Calculated properties

With rev-vdW-DF2, we obtain for the band of the bend of OH bonded to Si (the highest in wavenumber of 3 such; one mode per cell) at the reacting site before the step O-H* + (O)2Hf(NEtMe)2* → (O)3Hf(NEtMe)* + HNEtMe (earlier: Hf(NEtMe)4 binds at O-H and loses NEtMe as HNEtMe, then the grafted group loses NEtMe as HNEtMe to another O-H) on amorphous SiO2 surface with 4.1 OH groups per nm² (1.5 nm² per periodic cell) (remark: such values missed their lab check in r2SCAN+rVV10; one small patch, and a learned potential made the glass) a harmonic vibrational wavenumber ν̃ of 1126 cm⁻¹. Calculations on the band of the rock of NH2 bonded to Si (5 modes per cell) at the reacting site before the step Ru(dmbd)(CO)3 → Ru(dmbd)(CO)2* + CO (dmbd = 2,3-dimethylbutadiene) on β-Si3N4(0001) with 6.0 NH2 and 6.0 NH per nm² (1.5 nm² cell) with r²SCAN+rVV10 (remark: such values missed their lab check in r2SCAN+rVV10) yield an intensity-weighted centroid of the harmonic frequencies of 879 cm⁻¹ and a harmonic band position after H → D exchange of 703 cm⁻¹.